{"formula": "ordered MgSe₀.₅Te₀.₅", "sg": "R-3m", "case": "(0001)-plane biaxial strain: -2.4%", "xc": "PBEsol on HSE06 bands with spin–orbit coupling", "electron mobility at 300 K (mean over directions) [cm²/(V s)]": 200.3, "electron mobility at 300 K (in the strained plane, on average) [cm²/(V s)]": 198.7, "electron mobility at 300 K (normal to the strained plane) [cm²/(V s)]": 203.5, "hole mobility at 300 K (mean over directions) [cm²/(V s)]": 75.10, "hole mobility at 300 K (in the strained plane, on average) [cm²/(V s)]": 108.8, "hole mobility at 300 K (normal to the strained plane) [cm²/(V s)]": 7.788}
{"formula": "TaB₂", "sg": "R-3m", "xc": "r²SCAN", "elastic constant C13 [GPa]": 118.8, "elastic constant C33 [GPa]": 737.5, "elastic constant C44 [GPa]": 212.5, "Poisson's ratio (Hill average)": 0.208, "longitudinal speed of sound in a polycrystal [km/s]": 6.955, "transverse speed of sound in a polycrystal [km/s]": 4.221}